Simulation summary

Crystal	Symmetry	Theory	Remark	E_mix (ref. ScHf4AlN2 and ScZr4AlN2, both P-6m2) [meV atom⁻¹]
AlZr3HfScN2	P3m1, no. 156	PBE+rVV10L	doubtful: it includes the strain energy of another functional's geometry	1.759